DFT results

Q: What does GGA-PBEsol give for Zn6SeSTe4 [#21] (remark: doubtful: it includes the strain energy of another functional's geometry)?
A: The ΔH_mix relative to Zn3STe2 (I-4m2) and Zn3SeTe2 (I-4m2) is -0.558 meV atom⁻¹.